Computed values

crystal & functional & remark & result \\
\hline
Al(CH3)Cl2 adsorbed on the Al-terminated Al3Ti(110) surface & rev-vdW-DF2 & - & shortest Al–Ti bond length between adsorbate and surface 2.81 Å; shortest bond between an Al atom of the adsorbate and an Al atom of the surface 2.98 Å; shortest Cl–Al bond length between adsorbate and surface 2.34 Å; adsorbate Al–C bond length 1.98 Å; adsorbate C–H bond length 1.10 Å; adsorbate Al–Cl bond length 2.42 Å \\
Al(CH3)2 on the γ-TiAl(110) surface terminated by Al & rev-vdW-DF2 & some starts fell apart, so it may be short-lived & shortest Al–Ti bond length between adsorbate and surface 2.89 Å; shortest bond between an Al atom of the adsorbate and an Al atom of the surface 2.98 Å; adsorbate Al–C bond length 2.00 Å; adsorbate C–H bond length 1.10 Å \\